First-principles data

Crystal  Space group  System  Method  Remark  Result
Mn<sub>3</sub>Fe<sub>3</sub>Ge<sub>2</sub>  No. 38  neutral C interstitial defect (C<sub>i</sub>), 32-atom simulation cell  PBE  -  density of states within about 0.4 eV of the Fermi level 0.912 states/eV per atom; spin polarisation near the Fermi level -1.38 %; net spin moment of the cell 41.48 μB; largest spin moment on one atom 2.031 μB
Rh2As  Fm-3m  P substituting for As, 1 in 8  PBEsol  -  density of states within about 0.4 eV of the Fermi level 0.386 states/eV per atom
ScTi<sub>3</sub>N<sub>4</sub>  No. 166  -  PBE  -  density of states within about 0.4 eV of the Fermi level 0.365 states/eV per atom; shear modulus (Hill average) 181.3 GPa; Young's modulus (Hill average) 440.2 GPa; elastic constant C11 490.9 GPa; elastic constant C12 132.1 GPa; elastic constant C13 144.4 GPa
Hf5ZrAlGaN2  Cm  -  r2SCAN  -  density of states within about 0.4 eV of the Fermi level 0.452 states/eV per atom
Y<sub>2</sub>ClF  -  nanosheet  PBEsol  doubtful  density of states within about 0.4 eV of the Fermi level 0.955 states/eV per atom
GaBSb<sub>2</sub>  No. 160  neutral Ga-site vacancy (VGa), 28-atom simulation cell  PBEsol  -  density of states within about 0.4 eV of the Fermi level 0.189 states/eV per atom
CSi<sub>3</sub>  No. 115  -  GFN1-xTB (tight binding)  -  density of states within about 0.4 eV of the Fermi level 0.123 states/eV per atom
ordered TiGe<sub>0.25</sub>Si<sub>1.75</sub>  No. 5  -  PBE  -  density of states within about 0.4 eV of the Fermi level 0.367 states/eV per atom
CoNi<sub>2</sub>S<sub>4</sub>  No. 70  Bi replacing Co (BiCo), 1 in every 4 substituted  PBEsol  -  density of states within about 0.4 eV of the Fermi level 0.590 states/eV per atom
HfNbS<sub>4</sub>  No. 164  Bi replacing S (BiS) (next to 3 Nb), 25% Bi doping  rev-vdW-DF2  -  density of states within about 0.4 eV of the Fermi level 0.426 states/eV per atom
InGa<sub>2</sub>SbBi<sub>2</sub>  No. 156  neutral Sb-site vacancy (VSb), 24-atom simulation cell  PBEsol  -  density of states within about 0.4 eV of the Fermi level 0.312 states/eV per atom
orthorhombic WMo2ReS8  Pmm2  Bi atom occupying a Mo lattice site (site 1 of 2), 1 of 4 replaced  PBE+D3(BJ)  -  density of states within about 0.4 eV of the Fermi level 0.138 states/eV per atom
FeCo5  P-6m2  Ni substituting for Co (site 3 of 3), 20% Ni  r²SCAN+rVV10  -  density of states within about 0.4 eV of the Fermi level 0.705 states/eV per atom; spin polarisation near the Fermi level -63.64 %; net spin moment of the cell 10.55 μB; largest spin moment on one atom 2.769 μB
W3Ge2Si4  Fmm2  neutral Si vacancy (next to 2 Ge, 3 Si and 5 W), 27-atom cell  PBE  -  density of states within about 0.4 eV of the Fermi level 0.337 states/eV per atom
InGaAlBSb4  Cm  Ge substituting for Ga, 1 in 4  PBE  -  density of states within about 0.4 eV of the Fermi level 0.154 states/eV per atom
MoSi  P213  Ga substituting for Si, 25% Ga  r²SCAN+rVV10  doubtful: the average over energy may be far from the value at the Fermi level itself, and can even change the other way  density of states within about 0.4 eV of the Fermi level 0.526 states/eV per atom
Pt<sub>10</sub>TlInAsP  No. 25  -  LAK  -  density of states within about 0.4 eV of the Fermi level 0.205 states/eV per atom
monoclinic RbLi2CaSe4  Cm  neutral Rb vacancy defect, 32-atom simulation cell  LDA  doubtful  density of states within about 0.4 eV of the Fermi level 0.284 states/eV per atom
ordered Hf<sub>0.4</sub>Zr<sub>0.2</sub>Ti<sub>0.4</sub>N  No. 12  -  r²SCAN+SOC  -  density of states within about 0.4 eV of the Fermi level 0.383 states/eV per atom
NbWS<sub>3</sub>Se  No. 156  neutral S-site vacancy (VS) (site 3 of 3), 24-atom simulation cell  r2SCAN  -  density of states within about 0.4 eV of the Fermi level 0.263 states/eV per atom
NiAl<sub>5</sub>  No. 10  neutral Ni antisite on the Al site (NiAl) (next to 8 Al and 4 Ni), 36-atom simulation cell  PBEsol  -  density of states within about 0.4 eV of the Fermi level 0.370 states/eV per atom
Zr<sub>4</sub>Sc<sub>2</sub>GaTe<sub>2</sub>  No. 38  -  PBEsol  -  density of states within about 0.4 eV of the Fermi level 0.510 states/eV per atom; energy of mixing from Sc6GaTe2 and Zr6GaTe2 in the P-62m structure -23.11 meV/atom
Hf<sub>3</sub>CN<sub>2</sub>  No. 10  O replacing N (ON) (site 1 of 3), 25% O doping  PBEsol  -  density of states within about 0.4 eV of the Fermi level 0.277 states/eV per atom
BaGaSn4  P3m1  -  WC  doubtful  density of states within about 0.4 eV of the Fermi level 0.470 states/eV per atom
Fe<sub>2</sub>PtNi<sub>9</sub>  No. 65  -  PBEsol  doubtful  density of states within about 0.4 eV of the Fermi level 1.091 states/eV per atom
Al<sub>3</sub>V<sub>3</sub>C<sub>4</sub>O<sub>4</sub>  No. 6  -  PBE  -  density of states within about 0.4 eV of the Fermi level 0.307 states/eV per atom; spin polarisation near the Fermi level 58.38 %; largest spin moment on one atom 0.927 μB
NbSiC<sub>2</sub>  No. 156  -  r2SCAN  -  density of states within about 0.4 eV of the Fermi level 0.338 states/eV per atom
LiZn3  P63/mmc  Ag substituting for Zn, 16.7% Ag  LAK  -  density of states within about 0.4 eV of the Fermi level 0.256 states/eV per atom
Ti<sub>2</sub>Nb<sub>2</sub>CN<sub>3</sub>  No. 139  -  LAK  -  density of states within about 0.4 eV of the Fermi level 0.413 states/eV per atom
La<sub>7</sub>RuPdTe<sub>2</sub>  No. 8  neutral La-site vacancy (VLa) (site 7 of 7), 33-atom simulation cell  r²SCAN+rVV10  doubtful: the average over energy may be far from the value at the Fermi level itself, and can even change the other way  density of states within about 0.4 eV of the Fermi level 0.926 states/eV per atom
NiAs-type PtSb  -  neutral Sb interstitial (Sb<sub>i</sub>), 32-atom simulation cell  PBE  -  density of states within about 0.4 eV of the Fermi level 0.503 states/eV per atom
ordered Ti<sub>0.5</sub>Hf<sub>0.5</sub>Se<sub>2</sub>  No. 164  As replacing Se (AsSe) (next to 3 Ti), 25% As doping  WC  -  density of states within about 0.4 eV of the Fermi level 0.398 states/eV per atom